{"compound": "wurtzite gallium nitride", "space_group": "No. 186", "system": "Mn–Sn defect pair (Mn_Ga–Sn_Ga), total spin moment of 3 μB in the +2 charge state and 4 μB in the +1 charge state", "method": "HISS", "remark": "the pair isn't bound at some charges; such barriers missed their lab check, and real ones can be far lower", "classical capture barrier from the configuration-coordinate curves (hole capture at charge +1) [eV]": 0.01, "Marcus capture barrier (hole capture at charge +1) [eV]": 0.02}
{"compound": "amorphous SnO2", "system": "one He atom, at one cell's lowest site, centred 2.7 Å from the nearest atom of the undisturbed glass, closest contact He to O 2.71 Å", "method": "r2SCAN on r2SCAN+rVV10 geometries", "remark": "not checked against measurements; a learned potential made the glass", "solution energy (from the free gas, negative if bound) [eV]": 0.04}
{"compound": "CH3OH* → CH2OH* + H* on EtCp-precovered Ir(111) (1.9 EtCp/nm²)", "system": "surface cell area 1.61 nm²", "method": "harmonic transition-state theory on r2SCAN+rVV10//rev-vdW-DF2", "remark": "the same calculation in rev-vdW-DF2 missed its lab check on clean surfaces' barriers", "log10 of the forward rate constant in s⁻¹ (200 °C)": 5.9, "log10 of the forward rate constant in s⁻¹ (300 °C)": 6.9, "log10 of the forward rate constant in s⁻¹ (400 °C)": 7.6, "log10 of the backward rate constant in s⁻¹ (300 °C, per site at unit coverages)": 6.7}
{"compound": "La2Si2O7 in non-crystalline form", "system": "reaction Si-O + HF → Si-F + H-O of one molecule with one Si-O bond, one bond chosen as representative, 1.66 Å long, coordination 4 O at the attacked Si and 2 Si at the leaving O, angle at that O 118°", "method": "r2SCAN+rVV10", "remark": "this method missed its lab check on reaction energies; a learned potential made the glass; other bonds change too; the search is unsure in glasses with a metal; the attacked bond doesn't fully break", "reaction energy (from the free gas and the empty glass, negative if favourable) [eV]": 0.48}
{"compound": "hydroxylated anatase TiO2(001) surface (4.7 terminal OH/nm²)", "system": "O atom (bonded to C and Hf, and to Ti of the surface; one of 3 alike) of intact adsorbed Hf(OMe)4, coverage = 0.78/nm2", "method": "r2SCAN ΔSCF on r2SCAN+rVV10 geometries", "remark": "not checked against measurements; the real surface's full reconstruction is left out", "core-level O 1s binding-energy shift (relative to O bonded to C and Hf in gaseous Hf(OMe)4) [eV]": 0.33, "initial-state part of the O 1s shift (relative to O bonded to C and Hf in gaseous Hf(OMe)4) [eV]": 1.91, "final-state (screening) part of the O 1s shift (relative to O bonded to C and Hf in gaseous Hf(OMe)4) [eV]": -1.58}
{"compound": "H-covered Si(111)", "system": "reaction Si(SiH3)4(g) + H* → Si(SiH3)3* + SiH4(g) (exchange with a surface group; the two bonds swap partners) at a surface Si atom, 1.15 nm² cell", "method": "HSE06-D3(BJ)//r2SCAN+rVV10 with a CCSD(T) cluster correction", "remark": "not checked against measurements", "activation barrier (from the adsorbed state) [eV]": 2.70, "transition-state energy (relative to the separated reactants) [eV]": 2.20, "reverse barrier (from the adsorbed products) [eV]": 3.01, "overall barrier (largest rise from any state to a later one, desorption included) [eV]": 2.70}
{"compound": "ordered Hf0.5Zr0.5O2", "space_group": "No. 7", "system": "Mg–Si defect pair (Mg_Hf–Si_Hf), polar orthorhombic phase, Hf and Zr in alternate (001) planes, charge -1, spin 1/2, about C1 symmetry, nucleus: O with 1 Si at 1.60 Å and 1 Zr at 2.20 Å, 2.72 Å from the atom with the most spin", "method": "DFT-HSE06", "remark": "this charge is never the stable one", "net p spin on the atom (in its PAW sphere) [electrons]": 0.034}
{"compound": "Si3H8* + Cl* → SiH3SiH2SiH2* + HCl* on Si-terminated tetragonal WSi2(112) at a precoverage of 8.0 Cl/nm²", "system": "surface cell area 1.24 nm²", "method": "r2SCAN+rVV10//rev-vdW-DF2", "remark": "the same calculation in rev-vdW-DF2 missed its lab check on clean surfaces' barriers; the layer has a lower arrangement that the search missed; the barrier may be too high, as the path starts above the reactants' lowest state; the surface itself rearranges; the layer rearranges into a higher form than its reference, and a lower one may exist; may include a further rebuilding of the surface", "energy of the transition state less that on the clean surface, both relative to the gas [eV]": 1.57}
{"compound": "the aqueous conversion of [Mn(C4H3O6)(H2O)3]⁻ (octahedral, sextet, ligand bound by 1 alcohol O and 2 carboxyl O, protonated at alcohol O) to [Mn(C4H4O6)(OH)(H2O)3]⁻ (octahedral, sextet, ligand bound by 2 carboxyl O, protonated at alcohol O ×2)", "system": "balanced by liquid water; ligand, in any protonation state: L-tartrate", "method": "ωB97M-V/SMD//B3LYP-D4 with no outer waters", "remark": "not checked against measurements", "standard Gibbs energy change at 25 °C [kJ/mol]": 5.8}
{"compound": "the reaction Ru(acac)2(CO)2* → Ru(acac)(CO)2* + acac* on Ru(10-15) precovered with 4.1 CH3 per nm²", "system": "1.69 nm² cell, acac: acetylacetonate", "method": "r2SCAN+rVV10//rev-vdW-DF2", "remark": "the same calculation in rev-vdW-DF2 missed its lab check on clean surfaces' barriers; DFT didn't follow the whole path", "activation barrier from the adsorbed reactant [eV]": 0.54}
{"compound": "amorphous Ga-Zn-O with Ga:Zn = 1:5", "system": "Ga atom (bonded to 4 O; 3.58 Å from the defect) at interstitial H (charge -1; as a hydroxyl; nearest metals Ga at 2.2 Å, Ga at 2.5 Å, Zn at 2.6 Å, Zn at 2.6 Å and Zn at 2.9 Å)", "method": "DFT-r2SCAN", "remark": "such values missed their lab check; a learned potential made the glass; it may ionize in a larger cell; metals trap two of the electrons, and in HSE06 such forms are almost never as stable as charge +1", "quadrupole coupling C_Q of ⁷¹Ga [MHz]": -16.3, "field-gradient asymmetry η": 0.03}
{"compound": "hydroxylated α-cristobalite SiO2(101) (single silanols, 4.9 OH/nm²)", "system": "band of the symmetric Al-C stretch of CH3 bonded to Al (the lower in wavenumber of 2 such; one mode per cell) at the reacting site after the step O-SiMe3* + Al2Me6 → O-Al2Me5* + SiMe4 (earlier: SiMe3(NMe2) binds at O-H and loses NMe2 as HNMe2), cell area 1.6 nm²", "method": "r2SCAN+rVV10", "remark": "the product may have lower forms; less sure, as it couples to atoms that were held", "share of the named motion in the band [%]": 77}
{"compound": "interstitial C near the interface of Al2O3 on 4H-SiC(0001)", "system": "0.5 Å into the amorphous Al2O3 from interface 2, the C face, (000-1), of 4H-SiC against Al2O3, bonded to 1 C + 3 Si at charge +2, bonded to 2 Al + 1 C + 1 Si at charge -4", "method": "DFT-HSE06", "remark": "one site in one model; includes a wider rearrangement of the stack; involves a charge that breaks a bond of the interface's own; not converged with the cell's size; this method missed its lab check; includes rebonding", "mass-weighted displacement ΔQ between the charge states (0/-2) [amu^½ Å]": 12.7}
{"compound": "amorphous oxide with a metal composition of In:Ga:Zn = 1:3:2", "system": "O atom (bonded to 1 In, 2 Ga and 1 Zn at 1.93 to 2.16 Å), undefected host, quenched structure no. 6", "method": "HSE06 on r2SCAN geometries", "remark": "such values missed their lab check; a learned potential made the glass", "quadrupole coupling C_Q of ¹⁷O [MHz]": -2.55}
{"compound": "a-HfO2 (6.7 OH/nm²)", "system": "S atom (in a molecule with no bond to the surface; bonded to 2 C) of intact adsorbed thiophene, coverage = 0.84/nm2", "method": "HSE06 ΔSCF on r2SCAN+rVV10 geometries", "remark": "its lab check passed, but had no case like this; one small patch, and a learned potential made the glass", "core-level S 2p3/2 binding energy (from the vacuum level of the adsorbate-free surface, calibrated to one measured line) [eV]": 168.92}
{"compound": "CuYP2Se6 (monolayer, CuInP2S6-type)", "system": "P up, relaxed from a polar starting geometry", "method": "DFT (LDA)", "remark": "not checked against measurements; another form is lower than the polar one", "valence band maximum relative to the vacuum above [eV]": -5.721, "conduction band minimum relative to the vacuum above [eV]": -4.455}
{"compound": "wurtzite AlN", "space_group": "P63mc", "system": "Sc on Al's site next to a vacancy of Al, net spin 1 μB at charge -2 and 0 μB at charge -3, in a metastable form at charge -2", "method": "HISS", "remark": "such barriers missed their lab check, and real ones can be far lower", "classical capture barrier from the configuration-coordinate curves (electron capture at charge -2) [eV]": 1.67, "Marcus capture barrier (electron capture at charge -2) [eV]": 1.57, "Marcus capture barrier (hole capture at charge -3) [eV]": 1.48}
{"compound": "RuO2", "space_group": "P42/mnm", "system": "Cl trapped at a vacancy of O", "method": "RPBE on rescaled r2SCAN geometries", "remark": "not checked against measurements; run without spin, though r2SCAN would give the crystal moments", "log10 of the vacancies per host atom needed to trap half of the Cl (100 °C)": -78.6, "log10 of the vacancies per host atom needed to trap half of the Cl (400 °C)": -43.5, "log10 of the vacancies per host atom needed to trap half of the Cl (800 °C)": -27.2}
{"compound": "aqueous oxidation of the Si-Ge bond of Si(OH)-Ge at a corner of a ten-atom cage cut from silicon and capped with H, as on a (111) face, with Si elsewhere (a cluster model of SiGe) by HO2⁻", "system": "stepwise oxidative pathway, 1 M etchant, 3 added explicit waters", "method": "ωB97M-V/SMD//B3LYP-D4", "remark": "this method missed its lab check; the change with temperature is unreliable; ωB97M-V's barriers for Ge and SiGe are far above those from measured etch rates", "Gibbs energy barrier at 80 °C (largest rise from the reactants or any minimum reached first) [kJ/mol]": 41.6, "log10 of the Eyring rate per bond in s⁻¹ (80 °C, 1 mol/L of etchant)": 6.7}
{"compound": "splitting of the Si–Si bond of the Si model cluster SiH3-SiH3 on reaction with the HF2⁻ anion under aqueous conditions", "system": "2 added explicit waters, c(etchant) = 1 mol/L, along the associative path", "method": "LC-ωPBE-D3(BJ)/SMD//B3LYP-D4", "remark": "this method missed its lab check", "Gibbs energy of the reactant complex relative to the separated reactants (25 °C) [kJ/mol]": 29.7, "Gibbs energy of the first transition state relative to the separated reactants (Si-F forms, 25 °C) [kJ/mol]": 70.5, "Gibbs energy of the first intermediate relative to the separated reactants (adduct, 25 °C) [kJ/mol]": 66.0, "Gibbs energy of the second intermediate relative to the separated reactants (with the bond broken and a new group on the center, 25 °C) [kJ/mol]": 114.2, "Gibbs energy of the third transition state relative to the separated reactants (Si-F forms and 3 H transfers, 25 °C) [kJ/mol]": 114.5, "Gibbs energy of the product complex relative to the separated reactants (25 °C) [kJ/mol]": -67.7}
{"compound": "β-gallium oxide", "system": "Zn–Zr defect pair (Zn_Ga–Zr_Ga), charge +1, spin 1/2, on the Ga site with 4 O at a mean 1.84 Å and the Ga site with 6 O at a mean 2.00 Å, about C1 symmetry, nucleus: O with 3 Ga at 1.87 to 2.03 Å, 2.38 Å from the atom with the most spin", "method": "r2SCAN on HSE06 geometries", "remark": "in a test radical the isotropic part was over 25% off the all-electron value", "isotropic ¹⁷O hyperfine coupling a [MHz]": -61.5, "axial ¹⁷O hyperfine coupling b (A∥ = a + 2b) [MHz]": -44.8}
{"compound": "zinc-blende boron nitride", "system": "C substitutional on B (C_B), total spin moment of 1 μB in the 0 charge state and 0 μB in the -1 charge state", "method": "DFT-r2SCAN", "remark": "one charge is never the lowest (negative U); such barriers missed their lab check, and real ones can be far lower", "classical capture barrier from the configuration-coordinate curves (electron capture at charge 0) [eV]": 0.19}
{"compound": "ceria (CeO2)", "space_group": "No. 225", "system": "interstitial Pd atom (Pd_i)", "method": "DFT-r2SCAN", "remark": "this charge state isn't settled", "distance from the Pd atom to its nearest neighbour, O (charge +6) [Å]": 1.98}
{"compound": "antipolar orthorhombic (Pbca) Hf0.75Zr0.25O2 with Sr on 6.25% of the cation sites and compensating vacancies on 3.12% of the O sites", "system": "stress-free, one quasi-random Hf23Zr7Sr2O62 cell", "method": "r2SCAN+rVV10", "mean Bader charge of Sr [e]": 1.60, "mean Bader charge of Hf [e]": 2.72, "mean Bader charge of Zr [e]": 2.68, "mean Bader charge of O [e]": -1.36}